First-principles data

formula	space group	case	functional	result
ordered Sn₀.₂₅Si₀.₇₅O₂	C2/m	-1% (010) biaxial strain	r²SCAN	longest Sn–neighbour distance in the first coordination sphere 2.016 angstrom; (010) out-of-plane strain 0.596 %
MgSn2CdS4	Cmmm	at 4 GPa	r²SCAN	longest Sn–neighbour distance in the first coordination sphere 2.745 angstrom; volumetric change -5.301 %
Pb₂TiSnO₆	Pmm2	at 4 GPa	GGA-PBEsol	longest Sn–neighbour distance in the first coordination sphere 2.090 angstrom; volumetric change -3.005 %
SnGe₂N₄	Pm	-2.25% [100] uniaxial strain	GGA-PBE	longest Sn–neighbour distance in the first coordination sphere 2.053 angstrom; average strain perpendicular to the loading direction 0.591 %
ordered Sn₀.₅Si₀.₅O₂	C2	+1% [010] uniaxial strain	GGA-PBE	longest Sn–neighbour distance in the first coordination sphere 1.979 angstrom; average strain perpendicular to the loading direction -0.179 %
Sn3Ge3Si4	Imm2	+3.6% biaxial strain in the (100) plane	GGA-PBE	longest Sn–neighbour distance in the first coordination sphere 2.708 angstrom; (100) out-of-plane strain -2.120 %
Zn₂PbSn	Pm	+1% (001) biaxial strain	GGA-PBE	longest Sn–neighbour distance in the first coordination sphere 3.122 angstrom; (001) out-of-plane strain -1.041 %
HfSn₂SiO₈	Cmmm	+3% (001) biaxial strain	GGA-PBEsol	longest Sn–neighbour distance in the first coordination sphere 2.149 angstrom; (001) out-of-plane strain -1.663 %
ordered Sn₀.₅Ge₀.₅Se	Pmc2₁	-	rev-vdW-DF2	longest Sn–neighbour distance in the first coordination sphere 2.841 angstrom
SnGe₅Se₂Te₄	Cm	-1% [001] uniaxial strain	GGA-PBE	longest Sn–neighbour distance in the first coordination sphere 3.342 angstrom; average strain perpendicular to the loading direction 0.019 %